First-principles data

Crystal  System  Functional  Largest ∠Cl–Nb–Cl [deg]
gaseous Nb(tBu)Cl4  name: (tert-butyl)tetrachloroniobium  ωB97X-D3(BJ)  174